PBEsol, with HSE06's band energies gives GeSi7C8 [P-4m2] (carriers: electrons) an electron mobility from full matrix elements, along the best axis of 2200 cm²/(V s), an electron mobility in the basal plane, where the crystal is tetragonal, trigonal or hexagonal of 2200 cm²/(V s), an electron mobility along c of 1500 cm²/(V s), a weighted electron mobility, the mobility times the density-of-states mass to the power 3/2 of 650 cm²/(V s), a momentum relaxation time of electrons of 340 fs and a size of the Seebeck coefficient with 10¹⁸ electrons per cm³, by that model of 380 μV/K.